transition-state theory on optB88-vdW//r2SCAN+rVV10 gives the reaction MoOF4 → MoOF3* + F* at a full inhibitor layer of aniline (bound by aniline → C6H6N* + ½ H2; 4.5 per nm²), less one molecule per cell, on bare (100) face of TiN (cell footprint 1.78 nm², gas pressure set to 10 Pa) (remark: not checked against measurements; from a constrained structure, not a true saddle; with estimated vibrations) a log10 of the net rate per site in s⁻¹, ignoring competing reactions (250 °C) of 4.2, a log10 of the net rate per site in s⁻¹, ignoring competing reactions (400 °C) of 4.2 and a log10 of the net rate per site in s⁻¹, ignoring competing reactions (550 °C) of 4.1.
transition-state theory on ωB97M-V//r2SCAN+rVV10 gives the reaction O-H* + SiMe3(NMe2) → O-SiMe3* + HNMe2 (SiMe3(NMe2) = (dimethylamino)trimethylsilane) on amorphous SiO2 after drying, with exposed, strained Si and a free OH coverage of 1.4 per nm² (cell footprint 1.45 nm², gas pressure set to 10 Pa) (remark: r2SCAN+rVV10 missed its lab check on sticking probabilities; one patch of a glass that a learned potential made; the slab has a lower form; with estimated vibrations) a log10 of the net rate per site in s⁻¹, ignoring competing reactions (150 °C) of -2.5, a log10 of the net rate per site in s⁻¹, ignoring competing reactions (250 °C) of 0.8, a log10 of the net rate per site in s⁻¹, ignoring competing reactions (350 °C) of 1.8 and a log10 of the net rate per site in s⁻¹, ignoring competing reactions (450 °C) of 1.5.
transition-state theory on HSE06-D3(BJ)//r2SCAN+rVV10 predicts that the reaction N-H* + Hf(MeCp)2Me(OMe) → N-Hf(MeCp)2Me* + MeOH (Hf(MeCp)2Me(OMe) = methoxo(methyl)bis(methylcyclopentadienyl)hafnium) at a full inhibitor layer of acetic acid (bound by AcOH + NH2* → C2H3O2* + NH3; 4.3 per nm²), less one molecule per cell, on amorphous Si3N4 with 4.3 NH2 and 4.3 NH per 100 Å² of surface (cell footprint 1.16 nm², gas pressure set to 10 Pa) (remark: not checked against measurements; a spectator ligand has slipped on or left its metal; its edge-sharing tetrahedra may be unusually reactive; one patch of a glass that a learned potential made; the slab has a lower form; with estimated vibrations) has a log10 of the net rate per site in s⁻¹, ignoring competing reactions (150 °C) of -21.7, a log10 of the net rate per site in s⁻¹, ignoring competing reactions (250 °C) of -18.6 and a log10 of the net rate per site in s⁻¹, ignoring competing reactions (350 °C) of -16.4.
transition-state theory on rev-vdW-DF2//r2SCAN+rVV10 predicts that the reaction HfCp(NMe2)3 → C11H22HfN3* + H* (by C-H scission; HfCp(NMe2)3 = (cyclopentadienyl)tris(dimethylamido)hafnium) at a full inhibitor layer of thiophene (bound by thiophene → C4H4S*; 2.5 per nm²), less one molecule per cell, on bare Ru(0001) (1.57 nm² cell, gas at 10 Pa) (remark: not checked against measurements; assumes that the H is carried off; with estimated vibrations) has a log10 of the net rate per site in s⁻¹, ignoring competing reactions (150 °C) of 1.5, a log10 of the net rate per site in s⁻¹, ignoring competing reactions (250 °C) of -0.1 and a log10 of the net rate per site in s⁻¹, ignoring competing reactions (350 °C) of -1.2.
transition-state theory on HSE06-D3(BJ)//r2SCAN+rVV10 gives the reaction [C2H3O2]* + Ru(EtCp)2 → EtCp* + [C2H3O2]Ru(EtCp) (Ru(EtCp)2 = bis(ethylcyclopentadienyl)ruthenium) at a full inhibitor layer of acetic acid (bound by AcOH + OH* → C2H3O2* + H2O; 3.4 per nm²), less one molecule per cell, on model native oxide of W: a-WO3, 4.1 OH nm⁻² (cell footprint 1.46 nm², gas pressure set to 10 Pa) (remark: not checked against measurements; a higher saddle may lie on the way; an inhibitor lifts off the surface, over an unknown barrier; from a constrained structure, not a true saddle; its electronic state is in doubt; may be too low, as electrons probably enter the slab's coarsely sampled conduction band; one patch of a glass that a learned potential made; with estimated vibrations) a log10 of the net rate per site in s⁻¹, ignoring competing reactions (150 °C) of -32.9, a log10 of the net rate per site in s⁻¹, ignoring competing reactions (250 °C) of -26.0 and a log10 of the net rate per site in s⁻¹, ignoring competing reactions (350 °C) of -21.3.
transition-state theory on r2SCAN+rVV10 gives the reaction RuCpEt(CO)2 → C9H9O2Ru* + H* (by C-H scission; RuCpEt(CO)2 = dicarbonyl(cyclopentadienyl)(ethyl)ruthenium) on pristine Cu(111) (cell footprint 0.88 nm², gas pressure set to 10 Pa) (remark: this method missed its lab check on sticking probabilities; a lower path may exist; assumes that the H is carried off; with estimated vibrations) a log10 of the net rate per site in s⁻¹, ignoring competing reactions (150 °C) of -5.2, a log10 of the net rate per site in s⁻¹, ignoring competing reactions (250 °C) of -4.6, a log10 of the net rate per site in s⁻¹, ignoring competing reactions (350 °C) of -4.1 and a log10 of the net rate per site in s⁻¹, ignoring competing reactions (450 °C) of -3.8.
transition-state theory on HSE06-D3(BJ)//r2SCAN+rVV10 predicts that the reaction O-H* + HfCp(NMe2)3 → O-Hf(C5H5)(NMe2)2* + HNMe2 (HfCp(NMe2)3 = (cyclopentadienyl)tris(dimethylamido)hafnium) at a full inhibitor layer of pivalic acid (bound by tBuCOOH + OH* → C5H9O2* + H2O; 3.3 per nm²) on amorphous HfO2 with 6.7 OH/nm² (cell footprint 1.19 nm², gas pressure set to 10 Pa) (remark: not checked against measurements; a surface atom is drawn up, over an unknown barrier; an unconfirmed saddle; one patch of a glass that a learned potential made; with estimated vibrations) has a log10 of the net rate per site in s⁻¹, ignoring competing reactions (150 °C) of -31.7, a log10 of the net rate per site in s⁻¹, ignoring competing reactions (250 °C) of -27.0 and a log10 of the net rate per site in s⁻¹, ignoring competing reactions (350 °C) of -23.8.
transition-state theory on optB88-vdW//r2SCAN+rVV10 gives the reaction Hf(OiPr)4 → C12H27HfO4* + H* (by C-H scission; Hf(OiPr)4 = tetraisopropoxohafnium) at a full inhibitor layer of butanethiol (bound by BuSH → C4H9* + S* + ½ H2; 2.7 per nm²) on bare W(110) (1.48 nm² cell, gas at 10 Pa) (remark: not checked against measurements; an unconfirmed saddle; assumes that the H is carried off; its electronic state is in doubt; with estimated vibrations) a log10 of the net rate per site in s⁻¹, ignoring competing reactions (150 °C) of -5.3, a log10 of the net rate per site in s⁻¹, ignoring competing reactions (250 °C) of -5.5 and a log10 of the net rate per site in s⁻¹, ignoring competing reactions (350 °C) of -5.6.
transition-state theory on ωB97M-V//r2SCAN+rVV10 gives the reaction O-H* + Ru(tmm)(CO)3 → O-Ru(CO)3(tmm·H)* (Ru(tmm)(CO)3 = tricarbonyl(trimethylenemethane)ruthenium) at a full inhibitor layer of bis(dimethylamino)dimethylsilane (bound by SiMe2(NMe2)2 + H* → SiC4H12N* + C2H7N; 1.8 per nm²) on amorphous Al2O3 with 7.2 OH/nm² (cell footprint 1.11 nm², gas pressure set to 10 Pa) (remark: not checked against measurements; an unconfirmed saddle; one patch of a glass that a learned potential made; the product can fall back, so it assumes a further step that takes 1 s; the slab has a lower form; with estimated vibrations) a log10 of the net rate per site in s⁻¹, ignoring competing reactions (150 °C) of -21.2, a log10 of the net rate per site in s⁻¹, ignoring competing reactions (250 °C) of -19.9 and a log10 of the net rate per site in s⁻¹, ignoring competing reactions (350 °C) of -18.9.
transition-state theory on rev-vdW-DF2//r2SCAN+rVV10 gives the reaction Ru(EtCp)2 → C14H17Ru* + H* (by C-H scission; Ru(EtCp)2 = bis(ethylcyclopentadienyl)ruthenium) at a full inhibitor layer of butanethiol (bound by BuSH → C4H9S* + ½ H2; 5.9 per nm²) on pristine Mo(110) (cell footprint 1.54 nm², gas pressure set to 10 Pa) (remark: not checked against measurements; from a constrained structure, not a true saddle; the final products' energy is unknown; the inhibitors move aside, over an unknown barrier; with estimated vibrations) a log10 of the net rate per site in s⁻¹, ignoring competing reactions (150 °C) of -51.2, a log10 of the net rate per site in s⁻¹, ignoring competing reactions (250 °C) of -41.8 and a log10 of the net rate per site in s⁻¹, ignoring competing reactions (350 °C) of -35.3.
transition-state theory on optB88-vdW//r2SCAN+rVV10 gives the reaction AlMe3 → C3H8Al* + H* (by C-H scission; AlMe3 = trimethylaluminium) on Cu2O(100) with 5.6 bridging OH/nm² (model of native copper oxide) (cell footprint 1.43 nm², gas pressure set to 10 Pa) (remark: r2SCAN+rVV10 missed its lab check on sticking probabilities; a by-product's leaving isn't counted; a lower path may exist; the product can fall back, so it assumes a further step that takes 1 s; with estimated vibrations) a log10 of the net rate per site in s⁻¹, ignoring competing reactions (150 °C) of -5.9, a log10 of the net rate per site in s⁻¹, ignoring competing reactions (250 °C) of -6.6, a log10 of the net rate per site in s⁻¹, ignoring competing reactions (350 °C) of -7.8 and a log10 of the net rate per site in s⁻¹, ignoring competing reactions (450 °C) of -8.7.